Calculated properties

With r²SCAN+SOC, we obtain for a free-standing 2D crystal of Ge1 Sb1 Te3 an E_vac − E_F of 4.94 eV. With PBEsol, we obtain for the (100) surface plane of Ba1 Sr2 Zn4 (space group Immm, no. 71) (6.6 Å thick layer) an E_vac − E_F of 2.99 eV. Calculations on the (111) surface plane of Ga1 Rh3 (space group Pm-3m, no. 221) (10.9 Å thick layer) with OFR2 yield an E_vac − E_F of 4.86 eV. Calculations on the (100) surface plane of Ir1 Pd1 Sn1 Zn1 (space group I-4m2, no. 119) (10.3 Å thick layer) with r²SCAN+SOC yield an E_vac − E_F of 4.57 eV. Calculations on the (11-20) surface plane of Al1 C2 Ga1 Ta4 (space group P-6m2, no. 187) (7.7 Å thick layer) with HISS yield an E_vac − E_F of 3.86 eV. Calculations on the (11-20) surface plane of Ba1 Ga1 Ni1 Pd1 (space group R3m, no. 160) (8.6 Å thick layer) with MGGAC yield an E_vac − E_F of 2.95 eV. With r²SCAN+SOC, we obtain for the (100) surface of TaV5C4 (space group C2/m) (6.1 Å film) an E_vac − E_F of 4.27 eV. With PBEsol, we obtain for the (100) surface plane of La2 Sb1 (space group Pnma, no. 62) (10.3 Å thick layer) an E_vac − E_F of 2.55 eV. Calculations on a (001) surface slab of Al5 Ni2 (thickness of about 10 Å, with substitution of the outermost Al by Ga) with LDA yield an E_vac − E_F of 4.53 eV. Calculations on the (001) surface of ScGe (space group I41/amd) (10.0 Å film) with HISS yield an E_vac − E_F of 2.80 eV. With r2SCAN, we obtain for the (110) surface of NbRu2Al (space group P4/mmm) (8.7 Å film) an E_vac − E_F of 4.56 eV. With vdW-DF3-opt2, we obtain for the (010) surface plane of S6 Sc5 (space group C2/m, no. 12) (16.3 Å thick layer) an E_vac − E_F of 3.71 eV. Calculations on a (100) surface slab of Nb1 Pd8 (approximately 8 Å thick, {110} in cubic notation) with r2SCAN yield an E_vac − E_F of 4.75 eV. With r²SCAN+SOC, we obtain for the (11-20) surface plane of Au1 Ga1 (space group P63/mmc, no. 194) (9.6 Å thick layer) an E_vac − E_F of 4.48 eV. With r2SCAN, we obtain for the (110) surface of RhZnSb (space group F-43m) (4.3 Å film) an E_vac − E_F of 4.43 eV. Calculations on a free-standing 2D crystal of Ta3 Te2 (space group I4/mmm, no. 139) (number of layers: 2) with rev-vdW-DF2 (remark: doubtful) yield an E_vac − E_F of 3.72 eV. With LDA, we obtain for the (110) surface plane of Ag1 Zn4 (space group C2/m, no. 12) (10.5 Å thick layer) an E_vac − E_F of 4.29 eV. With PBEsol, we obtain for the (100) surface plane of Mg1 Pt2 Sn1 Sr1 (space group I-4m2, no. 119) (6.5 Å thick layer) an E_vac − E_F of 3.65 eV. With r2SCAN, we obtain for the (100) surface plane of Ga1 Ge2 Mg1 Sr1 (space group I-4m2, no. 119) (8.6 Å thick layer) an E_vac − E_F of 3.53 eV. With r²SCAN+rVV10, we obtain for the (100) surface plane of Cr1 Ta4 (space group I4/m, no. 87) (10.8 Å thick layer) an E_vac − E_F of 4.10 eV. With HSE06, we obtain for the (100) surface plane of Mg4 Zr5 (space group I4/mmm, no. 139) (14.1 Å thick layer) an E_vac − E_F of 3.26 eV. Calculations on the (11-20) surface plane of In6 Ni3 Pd1 (space group P3m1, no. 156) (8.8 Å thick layer) with r²SCAN+rVV10 yield an E_vac − E_F of 4.46 eV. Calculations on the (100) surface of LaIrSn3 (space group I4mm) (11.9 Å film) with PBEsol yield an E_vac − E_F of 4.04 eV. With PBEsol, we obtain for a (001) surface slab of Ga2 Ni2 Sr1 (roughly 9 angstroms thick, using the ordered phase's crystallographic axes, outermost nickel atoms replaced by rhodium) an E_vac − E_F of 3.65 eV. With r2SCAN, we obtain for the (11-20) surface plane of C4 Ta2 W1 Zr1 (space group R3m, no. 160) (6.3 Å thick layer) an E_vac − E_F of 3.85 eV. Calculations on the (010) surface of Au2Sn2Sb (space group Cmc21) (18.8 Å film) with r2SCAN yield an E_vac − E_F of 4.44 eV. Calculations on the (101) surface plane of Ir1 Nb1 (space group P4/mmm, no. 123) (11.4 Å thick layer) with PBEsol (remark: doubtful: the cells may differ in a second way, such as a distortion that only some of them made, so their differences needn't come from the stated change) yield an E_vac − E_F of 4.36 eV. Calculations on the (11-20) surface of ZrFeSb (space group P63mc) (4.3 Å film) with HSE06 (remark: doubtful) yield an E_vac − E_F of 4.02 eV. With HSE06, we obtain for the (001) surface plane of Ir2 Y5 (space group C2/c, no. 15) (10.6 Å thick layer) an E_vac − E_F of 3.10 eV. Calculations on a (110) film of Mg2AuAg (about 9 Å thick) with r2SCAN yield an E_vac − E_F of 4.05 eV. With HISS, we obtain for the (110) surface plane of Co2 Pt1 (space group I4/mmm, no. 139) (3.7 Å thick layer) an E_vac − E_F of 4.83 eV. Calculations on the (100) surface plane of Hf4 Pd1 Rh1 (space group Cmmm, no. 65) (9.2 Å thick layer) with r²SCAN+SOC yield an E_vac − E_F of 3.99 eV.